Formula & Symmetry & Case & Functional & Highest long-lived on-site d-electron moment in the paramagnetic (PM) phase [Bohr magnetons] & Maximum instantaneous local moment of a d shell [Bohr magnetons] \\
\hline
tetragonal Cu1 F2 O2 Pb2 & No. 139 & lattice fixed to that of Ba2CuO2F2 & PBEsol+DMFT & 0.825 & 0.929 \\